DFT results

Compound & Theory & Shortest interatomic distance to Au at the top of the lowest hopping barrier [Å] & Adatom height at the transition state of the easiest hop, relative to the clean surface's outermost atom [Å] & q_Bader at the saddle point of the easiest hop [e] & Absolute value of the Hirshfeld-projected spin moment on the adatom, easiest-hop TS [μ_B] \\
\hline
a single Mg adatom on Au(111) & r2SCAN+rVV10 & 2.53 & 1.88 & 1.33 & 0.00 \\